Simulation summary

According to HSE06, a neutral missing In atom in a sheet of InSb₂Te₄ (28-atom simulation cell, with respect to the elemental phases) (remark: doubtful: it includes the strain energy of another functional's geometry) has a defect formation enthalpy ΔH_f of -0.09 eV.